crystal; space group; functional; result
NiPt5Al2; Pbam; r2SCAN + SOC; "local orbital moment on Ni for spin quantisation along the c axis 0.001 Bohr magnetons; orbital moment μ_L of Ni for spins parallel to the a axis 0.002 Bohr magnetons"
NiPdI4; C2/m, no. 12; r2SCAN+U+rVV10; ΔH_f -0.21 eV/atom